First-principles data

At the transition-state theory on r2SCAN+rVV10 level, the reaction HfCl4 → HfCl3* + Cl* at a full inhibitor layer of aniline (bound by aniline → C6H6N* + ½ H2; 4.5 per nm²) on bare TiN(100) (1.78 nm² cell, gas at 10 Pa) (remark: not checked against measurements; from a constrained structure, not a true saddle; other bonds change too; the inhibitors move aside, over an unknown barrier; with estimated vibrations) shows a log10 of the net rate per site in s⁻¹, ignoring competing reactions (150 °C) of -12.2, a log10 of the net rate per site in s⁻¹, ignoring competing reactions (250 °C) of -10.1 and a log10 of the net rate per site in s⁻¹, ignoring competing reactions (350 °C) of -8.6. At the transition-state theory on r2SCAN+rVV10 level, the reaction pyridine → C5H5N(H)* (in which the surface's O-H bond parts, with what it took from the surface in brackets) on model native oxide of Mo: a-MoO₃, 4.1 OH nm⁻² (1.46 nm² supercell, gas pressure 10 Pa) (remark: this method missed its lab check on sticking probabilities; no saddle was found; one patch of a glass that a learned potential made; other bonds change too; the product can fall back, so it assumes a further step that takes 1 s) shows a log10 of the net rate per site in s⁻¹, ignoring competing reactions (150 °C) of 4.5, a log10 of the net rate per site in s⁻¹, ignoring competing reactions (250 °C) of 2.8, a log10 of the net rate per site in s⁻¹, ignoring competing reactions (350 °C) of 0.4 and a log10 of the net rate per site in s⁻¹, ignoring competing reactions (450 °C) of -1.4. According to transition-state theory on optB88-vdW//r2SCAN+rVV10, the reaction O-H* + Hf(NMe2)4 → O-Hf(NMe2)3* + HNMe2 (Hf(NMe2)4 = tetrakis(dimethylamido)hafnium) at a full inhibitor layer of butylphosphonic acid (bound by BuPO3H2 + OH* → PC4H10O3* + H2O; 0.7 per nm²) on methylated amorphous SiO₂ with 2.8 Si-CH₃/nm² and 1.4 OH/nm² (model of SiOCH) (1.45 nm² supercell, gas pressure 10 Pa) (remark: not checked against measurements; from a constrained structure, not a true saddle; one patch of a glass that a learned potential made; the slab may have a lower form; the top may be a constrained point on the way into the layer; with estimated vibrations) has a log10 of the net rate per site in s⁻¹, ignoring competing reactions (150 °C) of 0.6, a log10 of the net rate per site in s⁻¹, ignoring competing reactions (250 °C) of -0.6 and a log10 of the net rate per site in s⁻¹, ignoring competing reactions (350 °C) of -1.3. At the transition-state theory on rev-vdW-DF2//r2SCAN+rVV10 level, the reaction Hf(NMe2)4 → C8H23HfN4* + H* (by C-H scission; Hf(NMe2)4 = tetrakis(dimethylamido)hafnium) at a full inhibitor layer of N,N-dimethylaniline (bound by PhNMe2 → C8H10N* + ½ H2; 1.9 per nm²) on clean (0001) surface of ruthenium (1.57 nm² supercell, gas pressure 10 Pa) (remark: not checked against measurements; assumes that the H is carried off; the inhibitors move aside, over an unknown barrier; with estimated vibrations) shows a log10 of the net rate per site in s⁻¹, ignoring competing reactions (150 °C) of -14.5, a log10 of the net rate per site in s⁻¹, ignoring competing reactions (250 °C) of -13.0 and a log10 of the net rate per site in s⁻¹, ignoring competing reactions (350 °C) of -11.9. At the transition-state theory on rev-vdW-DF2//r2SCAN+rVV10 level, the reaction O-H* + HfCl4 → O-HfCl3* + HCl at a full inhibitor layer of trimethoxy(propyl)silane (bound by Si(nPr)(OMe)3 + H* → SiC5H13O2* + CH4O; 2.5 per nm²) on amorphous HfO2 with 6.7 OH per nm² (1.19 nm² cell, gas at 10 Pa) (remark: not checked against measurements; from a constrained structure, not a true saddle; one patch of a glass that a learned potential made; the true top may be higher; with estimated vibrations) shows a log10 of the net rate per site in s⁻¹, ignoring competing reactions (150 °C) of -10.5, a log10 of the net rate per site in s⁻¹, ignoring competing reactions (250 °C) of -8.7 and a log10 of the net rate per site in s⁻¹, ignoring competing reactions (350 °C) of -7.5. At the transition-state theory on rev-vdW-DF2//r2SCAN+rVV10 level, the reaction Mo(NtBu)2(NMe2)2 → Mo(NtBu)2(NMe2)* + NMe2* (Mo(NtBu)2(NMe2)2 = bis(tert-butylimido)bis(dimethylamido)molybdenum) at a full inhibitor layer of trimethoxy(propyl)silane (bound by Si(nPr)(OMe)3 → SiC5H13O2* + CH2O* + ½ H2; 2.0 per nm²) on clean (110) surface of tungsten (1.48 nm² supercell, gas pressure 10 Pa) (remark: not checked against measurements; a product has no bond to the surface, and might desorb; the inhibitors move aside, over an unknown barrier; with estimated vibrations) shows a log10 of the net rate per site in s⁻¹, ignoring competing reactions (150 °C) of -39.1, a log10 of the net rate per site in s⁻¹, ignoring competing reactions (250 °C) of -32.9 and a log10 of the net rate per site in s⁻¹, ignoring competing reactions (350 °C) of -28.7. At the transition-state theory on HSE06-D3(BJ)//r2SCAN+rVV10 level, the reaction Ru(cymene)(chd) → Ru(cymene)* + chd (Ru(cymene)(chd) = (1,3-cyclohexadiene)(p-cymene)ruthenium) on H/Si(100)-(2×1) at one H per dimer atom (1.18 nm² supercell, gas pressure 10 Pa) (remark: r2SCAN+rVV10 missed its lab check on sticking probabilities; a lower path may exist; crowded by its periodic images; the adsorbed product is no minimum) shows a log10 of the net rate per site in s⁻¹, ignoring competing reactions (150 °C) of -10.4, a log10 of the net rate per site in s⁻¹, ignoring competing reactions (250 °C) of -8.7, a log10 of the net rate per site in s⁻¹, ignoring competing reactions (350 °C) of -7.5 and a log10 of the net rate per site in s⁻¹, ignoring competing reactions (450 °C) of -6.6. At the transition-state theory on rev-vdW-DF2//r2SCAN+rVV10 level, the reaction MoO2Cl2 → MoOCl2* + O* on bare cubic TaN(100), distorted (1.54 nm² supercell, gas pressure 10 Pa) (remark: this method missed its lab check on sticking probabilities; a higher saddle may lie on the way; a structure isn't fully relaxed; its electronic state is in doubt; other bonds change too; the ideal slab's distortion is peculiar to this cell; the product can fall back, so it assumes a further step that takes 1 s; the product is barely a minimum; the saddle may be that of another motion; with estimated vibrations) shows a log10 of the net rate per site in s⁻¹, ignoring competing reactions (150 °C) of -14.2, a log10 of the net rate per site in s⁻¹, ignoring competing reactions (250 °C) of -11.4, a log10 of the net rate per site in s⁻¹, ignoring competing reactions (350 °C) of -9.5 and a log10 of the net rate per site in s⁻¹, ignoring competing reactions (450 °C) of -8.1. According to transition-state theory on rev-vdW-DF2//r2SCAN+rVV10, the reaction O-H* + Ru(EtCp)(dmpd) → O-Ru(dmpd)* + EtCpH (Ru(EtCp)(dmpd) = (2,4-dimethylpentadienyl)(ethylcyclopentadienyl)ruthenium) on β-Si₃N₄(0001) with 6.0 OH/nm² and 6.0 NH/nm² (1.50 nm² supercell, gas pressure 10 Pa) (remark: this method missed its lab check on sticking probabilities; the slab has a lower form; with estimated vibrations) has a log10 of the net rate per site in s⁻¹, ignoring competing reactions (150 °C) of -17.6, a log10 of the net rate per site in s⁻¹, ignoring competing reactions (250 °C) of -14.2, a log10 of the net rate per site in s⁻¹, ignoring competing reactions (350 °C) of -11.9 and a log10 of the net rate per site in s⁻¹, ignoring competing reactions (450 °C) of -10.3. According to transition-state theory on optB88-vdW//r2SCAN+rVV10, the reaction MoCl5 → MoCl4* + Cl* at a full inhibitor layer of (dimethylamino)trimethylsilane (bound by SiMe3(NMe2) + H* → SiC3H9* + C2H7N; 3.4 per nm²) on amorphous TiO2 with 4.1 OH per nm² (1.46 nm² cell, gas at 10 Pa) (remark: not checked against measurements; from a constrained structure, not a true saddle; one patch of a glass that a learned potential made; the product can fall back, so it assumes a further step that takes 1 s; the top may be a constrained point on the way into the layer; with estimated vibrations) has a log10 of the net rate per site in s⁻¹, ignoring competing reactions (250 °C) of -7.7, a log10 of the net rate per site in s⁻¹, ignoring competing reactions (400 °C) of -9.2 and a log10 of the net rate per site in s⁻¹, ignoring competing reactions (550 °C) of -10.0. At the transition-state theory on optB88-vdW//r2SCAN+rVV10 level, the reaction MoO2Cl2 → MoO2Cl* + Cl* at a full inhibitor layer of pivalic acid (bound by tBuCOOH → C5H9O* + O* + ½ H2; 2.6 per nm²), less one molecule per cell, on clean (110) surface of molybdenum (1.54 nm² supercell, gas pressure 10 Pa) (remark: not checked against measurements; an upper limit; with estimated vibrations) shows a log10 of the net rate per site in s⁻¹, ignoring competing reactions (250 °C) of 4.2, a log10 of the net rate per site in s⁻¹, ignoring competing reactions (400 °C) of 4.2 and a log10 of the net rate per site in s⁻¹, ignoring competing reactions (550 °C) of 4.1. At the transition-state theory on rev-vdW-DF2//r2SCAN+rVV10 level, the reaction HfCl4 → HfCl3* + Cl* at a full inhibitor layer of acetylacetone (enol) (bound by Hacac → C5H7O2* + ½ H2; 2.4 per nm²), less one molecule per cell, on bare Pt(111) (1.67 nm² cell, gas at 10 Pa) (remark: not checked against measurements; from a constrained structure, not a true saddle; the product can fall back, so it assumes a further step that takes 1 s; with estimated vibrations) shows a log10 of the net rate per site in s⁻¹, ignoring competing reactions (150 °C) of -3.5, a log10 of the net rate per site in s⁻¹, ignoring competing reactions (250 °C) of -2.6 and a log10 of the net rate per site in s⁻¹, ignoring competing reactions (350 °C) of -2.5. At the transition-state theory on HSE06-D3(BJ)//r2SCAN+rVV10 level, the reaction O-H* + Ta(NMe2)5 → O-Ta(NMe2)4* + HNMe2 (Ta(NMe2)5 = pentakis(dimethylamido)tantalum) on amorphous Al2O3 with 7.2 OH per nm² (1.11 nm² cell, gas at 10 Pa) (remark: r2SCAN+rVV10 missed its lab check on sticking probabilities; crowded by its periodic images; includes a rearrangement of the surface; one patch of a glass that a learned potential made; other bonds change too; the slab has a lower form) shows a log10 of the net rate per site in s⁻¹, ignoring competing reactions (150 °C) of 4.1, a log10 of the net rate per site in s⁻¹, ignoring competing reactions (250 °C) of 4.1, a log10 of the net rate per site in s⁻¹, ignoring competing reactions (350 °C) of 4.0 and a log10 of the net rate per site in s⁻¹, ignoring competing reactions (450 °C) of 4.0. At the transition-state theory on rev-vdW-DF2//r2SCAN+rVV10 level, the reaction TaCl5 → TaCl4* + Cl* at a full inhibitor layer of aniline (bound by aniline → C6H6N* + ½ H2; 5.4 per nm²), less one molecule per cell, on clean (111) surface of copper (1.48 nm² supercell, gas pressure 10 Pa) (remark: not checked against measurements; from a constrained structure, not a true saddle; the product can fall back, so it assumes a further step that takes 1 s; the top may be a constrained point on the way into the layer; with estimated vibrations) shows a log10 of the net rate per site in s⁻¹, ignoring competing reactions (250 °C) of -30.7, a log10 of the net rate per site in s⁻¹, ignoring competing reactions (400 °C) of -26.7 and a log10 of the net rate per site in s⁻¹, ignoring competing reactions (550 °C) of -24.1. According to transition-state theory on r2SCAN+rVV10, the reaction Ru(tmm)(CO)3 → Ru(tmm)(CO)2* + CO (Ru(tmm)(CO)3 = tricarbonyl(trimethylenemethane)ruthenium) at a full inhibitor layer of (dimethylamino)trimethylsilane (bound by SiMe3(NMe2) + H* → SiC3H9* + C2H7N; 2.7 per nm²), less one molecule per cell, on amorphous WO₃, OH coverage 4.1 nm⁻² (native WOx model) (1.46 nm² supercell, gas pressure 10 Pa) (remark: not checked against measurements; an unconfirmed saddle; one patch of a glass that a learned potential made; with estimated vibrations) has a log10 of the net rate per site in s⁻¹, ignoring competing reactions (150 °C) of -12.2, a log10 of the net rate per site in s⁻¹, ignoring competing reactions (250 °C) of -9.9 and a log10 of the net rate per site in s⁻¹, ignoring competing reactions (350 °C) of -8.2. According to transition-state theory on HSE06-D3(BJ)//r2SCAN+rVV10, the reaction O-H* + Ru(dmbd)(CO)3 → O-Ru(CO)3(dmbd·H)* (Ru(dmbd)(CO)3 = tricarbonyl(2,3-dimethylbutadiene)ruthenium) on wurtzite CoO(0001) with 5.7 bridging OH per nm² (a model of cobalt's native oxide) (1.40 nm² cell, gas at 10 Pa) (remark: r2SCAN+rVV10 missed its lab check on sticking probabilities; a lower path may exist; the product can fall back, so it assumes a further step that takes 1 s; with estimated vibrations) has a log10 of the net rate per site in s⁻¹, ignoring competing reactions (150 °C) of -14.0, a log10 of the net rate per site in s⁻¹, ignoring competing reactions (250 °C) of -11.7, a log10 of the net rate per site in s⁻¹, ignoring competing reactions (350 °C) of -10.7 and a log10 of the net rate per site in s⁻¹, ignoring competing reactions (450 °C) of -11.2. According to transition-state theory on rev-vdW-DF2//r2SCAN+rVV10, the reaction O-H* + MoO2Br2 → O-MoOBr2(OH)* on amorphous Ta₂O₅ with 4.7 OH/nm² (1.27 nm² supercell, gas pressure 10 Pa) (remark: this method missed its lab check on sticking probabilities; a higher saddle may lie on the way; includes a surface proton's move; one patch of a glass that a learned potential made; other bonds change too; the product can fall back, so it assumes a further step that takes 1 s; the slab has a lower form; with estimated vibrations) has a log10 of the net rate per site in s⁻¹, ignoring competing reactions (150 °C) of 0.1, a log10 of the net rate per site in s⁻¹, ignoring competing reactions (250 °C) of -2.1, a log10 of the net rate per site in s⁻¹, ignoring competing reactions (350 °C) of -4.1 and a log10 of the net rate per site in s⁻¹, ignoring competing reactions (450 °C) of -5.5. At the transition-state theory on HSE06-D3(BJ)//r2SCAN+rVV10 level, the reaction Ru(C6H6)(chd) → C12H13Ru* + H* (by C-H scission, and then H2O leaves to the gas, taking the surface's OH with it; Ru(C6H6)(chd) = (benzene)(1,3-cyclohexadiene)ruthenium) on Cu2O(100) with 5.6 bridging OH per nm² (a model of copper's native oxide) (1.43 nm² cell, gas at 10 Pa) (remark: r2SCAN+rVV10 missed its lab check on sticking probabilities; a lower path may exist; an upper limit) shows a log10 of the net rate per site in s⁻¹, ignoring competing reactions (150 °C) of -7.1, a log10 of the net rate per site in s⁻¹, ignoring competing reactions (250 °C) of -5.9, a log10 of the net rate per site in s⁻¹, ignoring competing reactions (350 °C) of -5.0 and a log10 of the net rate per site in s⁻¹, ignoring competing reactions (450 °C) of -4.3.